First-principles data

orthorhombic NiY3 (#62) by PET-OMat-S (machine-learned potential) -> volume 26 Å^3/atom